Computed values

* C13H10N4S5 [C2], at 1 GPa: r²SCAN+D3(BJ) maximum distance from N to its first-shell neighbors 1.443 Å, (V − V0)/V0 -6.605 %
* HfZrN2 [C2/m], -0.5% biaxial strain in the (001) plane: r2SCAN maximum distance from N to its first-shell neighbors 2.331 Å, strain component in the direction normal to (001) 0.385 %
* Ca4N2Se [Cmcm], at 5 GPa: HSE06 maximum distance from N to its first-shell neighbors 2.578 Å, (V − V0)/V0 -6.390 %
* monoclinic C10H8N2 [P21/c], at 3 GPa: HSE06+D3 maximum distance from N to its first-shell neighbors 1.168 Å, (V − V0)/V0 -16.24 %